Simulation summary

DFT (LDA) predicts that α-ThSi2-type LaGe2 (compare: elements) has a computed LDA band gap of 0.00 eV. In experiments on it, the band gap is 0 eV (ThSi2 type (tI12), a metal, no gap).

DFT (LDA) predicts that Al3Ag2Ba in P6/mmm (compare: elements) has a computed LDA band gap of 0.00 eV.